Simulation summary

r2SCAN meta-GGA gives rhombohedral TiCrCSi in R3m (-3% uniaxial strain along [0001]) a density of states within about 0.2 eV of the Fermi level of 0.786 states/eV per atom, a mean Fermi velocity of 2.411 10⁵ m/s, an energy relative to the unstrained cell of 6.708 meV/atom and a uniaxial stress, positive in tension of -6.155 GPa.